Computed values

Formula, Symmetry, System, Method, Remark, Result
K₂Dy₂Cu₄Sc₂S₉, C2/m, (001) surface plane, DFT-r2SCAN, -, surface energy γ 0.49 J m-2
CsNi₆Pd₉S₂, P3̄, -, DFT-r2SCAN, -, mean atomic volume 17.1 Å3/atom
Fe₄CoSb₄, I4/m, -, DFT-r2SCAN, -, shear modulus G 13 GPa; E 37 GPa
Mg5Ga2O8, Immm, -, DFT-HSE06, -, net spin moment 0.00 μB per atom
CsCuSnS₃, C2/c, -, r2SCAN+rVV10, -, mean atomic volume 26.5 Å3/atom
CsSc2Sb2, I4/mmm, -, r2SCAN+rVV10, -, mass per unit volume 4.24 g/cm^3; energy above the convex hull of competing phases 80 meV/atom; atomisation energy per atom 3.84 eV/atom; N(EF) 0.29 per eV per atom
Ba15CuW7ReO40, Cm, -, DFT-HSE06, -, mean atomic volume 15.3 Å3/atom
WReBe₃Si, P6₃mc, (213̄0) surface plane, DFT-r2SCAN, -, work function φ 4.90 eV
BaZnO₂ (barium zincate), P3₁21, -, DFT-HSE06, -, calculated direct band gap 3.95 eV; calculated band gap including spin-orbit coupling 3.93 eV
TiFe₃Co₂N, P4/mmm, -, DFT-r2SCAN, -, shear modulus G 106 GPa; E 271 GPa
Zn₂GaSbN₄, Pmn2₁, (010) surface plane, DFT-r2SCAN, -, surface energy γ 1.10 J m-2
ZnBe₃Se₄, Cm, -, DFT-HSE06, -, calculated energy gap 3.37 eV
Sr₁₆Ge₃As₂Te₇, P1, (010) surface plane, r2SCAN+rVV10, -, surface energy γ 0.61 J m-2
Li₂HfSe₃, C2/m, -, DFT-r2SCAN, -, net spin moment 0.00 μB per atom
Mg3In6Te8, P-3m1, -, r2SCAN+rVV10, -, net spin moment 0.00 μB per atom
Rb₂NiTeO₆, P3̄m1, -, r2SCAN+U, -, formation energy -1.33 eV/atom
Tl₆Ti₅Nb₇O₃₀, Cm, -, DFT-r2SCAN, the magnetic order is undecided, maximum atomic magnetic moment μ_max 0.06 Bohr magnetons; Js 0.02 T; abs(P(EF)) 74 %; E(lowest non-FM order) − E(FM) 1 meV per magnetic atom
SnGe₃, P4̄m2, (102) surface plane, DFT-r2SCAN, -, surface energy γ 0.94 J m-2
TiSnO4, P2/c, -, DFT-HSE06, -, calculated direct band gap 4.58 eV
PdTi₇Si₁₆O₄₆(O₂), P2, -, r2SCANh, -, mean atomic volume 11.7 Å3/atom
Ti₃TaSiB₇, Cmcm, element: Si, DFT-r2SCAN, -, E_surf for the lowest-energy termination of the most easily formed face 1.71 J m-2; work function ϕ of the energetically favoured termination of the easiest-to-form crystal face 4.57 eV; proportion of silicon on the lowest-energy crystal face as viewed from above 40 %
Pt₂NiAl, P4/mmm, "neutral vacant Ni site, Ni-rich", DFT-r2SCAN, -, defect formation energy 1.20 eV
NdAlO₃ (neodymium aluminate), R3̄c, -, "r2SCAN, without spin-orbit coupling, averaged at 300 K, over all directions", -, average effective mass of holes 1.88 m_e
Co₂₁Cu₆Al₂₃Si₄, P4̄3m, "neutral vacant Co site, Co-rich", DFT-r2SCAN, -, defect formation energy 0.46 eV
ZrGe, Fm-3m, -, DFT-r2SCAN, -, net spin moment 0.00 μB per atom
AuWSbO₆, C222₁, "(010) surface plane, on: cation", r2SCAN+U, -, ΔE_ads(H₂O) at a metal/metalloid cation site -0.89 eV; ΔE_ads(NH₃) at a metal/metalloid cation site -1.59 eV; ΔΔE_ads(H₂O − NH₃) at a metal/metalloid ion site 0.70 eV
MgBeAlSi₂P₅, P1, -, DFT-HSE06, -, calculated energy gap 2.27 eV
Na₂CrO₃, Cc, (021) surface plane, DFT-r2SCAN, may be polar, surface energy γ 0.71 J m-2
K₃SbO₃, P2₁3, (110) surface plane, r2SCAN+rVV10, -, E_vac − E_VBM 4.13 eV
KCuU₂V₂O₁₂, Pc, -, DFT-r2SCAN, -, mass per unit volume 5.02 g/cm^3; energy above the convex hull of competing phases 27 meV/atom; atomisation energy per atom 5.98 eV/atom
Hf₉C₄N₆, C2/c, -, DFT-r2SCAN, -, net spin moment 0.00 μB per atom
Zr₃₂N₄₃, P1̄, -, DFT-r2SCAN, -, calculated direct band gap 0.61 eV